## Nb-substituted SrTiO3 perovskite (2 Nb replacing Ti, 1 Sr vacancy, 4-f.u. cell), most stable configuration found, fully relaxed, C2 symmetry, pseudocubic a ≤ b ≤ c
DFT (PBEsol) results
remark: not checked against measurements
lattice constant a: 3.894 Å
lattice constant b: 3.923 Å
lattice constant c: 3.949 Å
volume per formula unit: 60.33 Å³
mean bond angle at the anions that join octahedra: 169.4 degrees

## wurtzite GaN doped with Hf (18.8% of cation sites), charge-compensated by cation vacancies (6.25% of cation sites), cell and ions relaxed to zero stress, single Ga36Hf9N48 SQS cell
DFT (r2SCAN) results
remark: not checked against measurements
lattice constant a: 3.269 Å
lattice constant c: 5.174 Å

## AlN held in the flat h-BN-type structure with 41.7% cation substitution by scandium arranged as complete [0001] columns, Al28Sc20N48 supercell, cell shape and volume relaxed to zero stress
DFT (PBEsol) results
lattice constant a: 3.454 Å
lattice constant c: 4.337 Å

## lutetium-doped wurtzite Al0.75Sc0.25N (4.17% of cation sites), cell and ions relaxed to zero stress, single Al34Sc12Lu2N48 SQS cell
DFT (PBEsol) results
remark: not checked against measurements
lattice constant a: 3.251 Å
lattice constant c: 5.006 Å

## Be-substituted ZnO in the rocksalt structure (Be cation-site fraction 8.33%), cell and ions relaxed to zero stress, single Zn44Be4O48 SQS cell
DFT (PBEsol) results
remark: not checked against measurements
lattice constant a: 4.257 Å

## ZB Al0.75Sc0.25N:Ca (Ca on 6.25% of cation sites, compensating V_N on 2.08% of N sites), cell and ions relaxed to zero stress, single Al33Sc12Ca3N47 SQS cell
DFT (PBEsol) results
remark: not checked against measurements
lattice constant a: 4.539 Å

## wurtzite Al0.67Sc0.33N with Ge on 6.25% of the cation sites and compensating vacancies on 2.08% of the cation sites, stress-free, one quasi-random Al28Sc16Ge3N48 cell
r2SCAN+rVV10 results
remark: not checked against measurements
lattice constant a: 3.268 Å
lattice constant c: 5.001 Å

## polar orthorhombic (Pca21) Hf0.5Zr0.5O2 with Y on 12.5% of the cation sites and compensating vacancies on 3.12% of the O sites, (111) film, 0% epitaxial strain, one Hf14Zr14Y4O62 SQS supercell
r2SCAN+rVV10 results
remark: not checked against measurements
lattice constant a: 5.248 Å
lattice constant b: 5.086 Å
lattice constant c: 5.134 Å